DFT results

post-reactive complex for Nb(CH3O)5 + Zn(C2H5)2 → Nb(C2H5)(CH3O)4 + Zn(C2H5)(CH3O) (ligand exchange, gas phase), singlet by ωB97X-D3(BJ) -> scissile Nb–O bond distance 2.12 angstrom, bond order (Mayer) of the Nb–O bond broken on going from reactants to products 0.56, scissile Zn–C bond distance 4.32 angstrom, bond order (Mayer) of the Zn–C bond broken on going from reactants to products 0.00, niobium–carbon distance for the bond that the reaction forms 2.19 angstrom, Nb-C Mayer bond order (bond formed by the reaction) 1.02